Computed values

β-Si3N4(0001) with 6.0 F and 6.0 NH per nm², etch step (*N)2SiF2 + CH3F(g) → (*N)SiF3 + *N(CH3) (CH3F breaking the Si-N back bond; once the site has reacted with 1 HF; the site also has a dative bond to *NH2), 1.50 nm² cell by r2SCAN+rVV10 → Si-F distance at the transition state (a bond that the reaction forms) 1.77 Å, N-C distance at the transition state (a bond that the reaction forms) 2.39 Å, scissile F–C bond length in the transition structure 2.05 Å, scissile Si–N bond length in the transition structure 1.95 Å, TS imaginary frequency (lower bound) 431 1/cm